Computed values

DFT (PBE) run on MnP-type zirconium monotelluride(100) surface, film thickness 7.4 Å finished: work function φ = 4.51 eV
PBE+D3(BJ) run on Sb2SeTe2 (space group R3m, no. 160), sheet, number of layers: 3 (remark: doubtful) finished: ionization energy = 5.27 eV
r2SCAN+D3(BJ) run on ordered Ga0.75Al0.25As (space group Cm, no. 8), neutral gallium-site vacancy (site 1 of 3), supercell of 32 atoms (remark: doubtful) finished: cell spin magnetic moment = 0.962 μB
r2SCAN meta-GGA run on SnAgAu2 (space group Fm-3m, no. 225) finished: volume = 19.3 Å^3/atom
DFT (PBEsol) run on Sc8YGaN10 (space group P2/m) finished: mean bond length at the Ga site for 6-fold coordination = 2.249 Å, mean bond length at the Y site for 6-fold coordination = 2.318 Å
DFT (PBEsol) run on MgZn3F8 (space group Immm) finished: formation energy = -2.60 eV atom⁻¹
PBE+D3 run on 1T-tin disulfide, sheet, number of layers: 2 finished: calculated bandgap = 1.51 eV; vs expt.: SnS2 (P-3m1): band gap = 2.27 eV (monolayer)
DFT (PBE) run on TaSbO5 (space group C2/m), neutral Ta-on-Sb antisite, 28-atom cell finished: average outward breathing displacement of the defect's nearest neighbours = 0.001 Å, largest host-atom relaxation distance = 0.058 Å